First-principles data

rev-vdW-DF2 predicts that the band of the Si-O stretch of OH bonded to Si (mixed with the bend of OH bonded to Si; motion of the slab's own bonds; 5 modes per cell) at the reacting site before the step Y-O-H* + HfCl4 → Y-O-HfCl3* + HCl (earlier: YCp3 binds at O-H and loses Cp as CpH, then H2O replaces the grafted group's Cp with OH, releasing CpH (twice)) on α-cristobalite SiO₂(101) with a single-silanol density of 4.9 nm⁻² (A_cell = 1.6 nm²) (remark: not checked against measurements; one OH had gained or lost an atom beforehand, which the equation doesn't show) has an infrared intensity (per cell, field normal to the surface) of 270 km/mol. rev-vdW-DF2 gives the band of the rock of CH3 bonded to C (mixed with the C-C stretch of CH bonded to two C and Pt; the lower in wavenumber of 2 such; one mode per cell) at the reacting site after the step Pt(MeCp)Me3 → Pt(MeCp)Me2* + Me* on Ru(0001), with a quarter layer of O in hcp hollows (2×2) (1.0 nm² cell) (remark: not checked against measurements; the product may have lower forms) an infrared intensity (per cell, field normal to the surface) of 0.0 km/mol. rev-vdW-DF2 gives the band of the Ru-O stretch of O bonded to Ru (one mode per cell) at the reacting site after the step RuO4 → RuO3* + O* on bare Cu(111) (0.9 nm² cell) (remark: not checked against measurements; the product may have lower forms) an infrared intensity (per cell, field normal to the surface) of 94 km/mol. PBEsol gives the band of the antisymmetric Hf-N stretch of NH2 bonded to Hf (mixed with the rock of NH2 bonded to Hf; one mode per cell) at the reacting site after the step N-Hf(NH2)(NEtMe)2* + NH3 → N-Hf(NH2)2(NEtMe)* + HNEtMe (earlier: Hf(NEtMe)4 binds at N-H and loses NEtMe as HNEtMe, then NH3 replaces the grafted group's NEtMe with NH2, releasing HNEtMe) on β-Si3N4(0001) with 6.0 NH2 and 6.0 NH per nm² (1.5 nm² cell) (remark: not checked against measurements; the product may have lower forms; less sure, as it couples to atoms that were held; rough, from few k-points) an infrared intensity (per cell, summed over both in-plane directions) of 72 km/mol.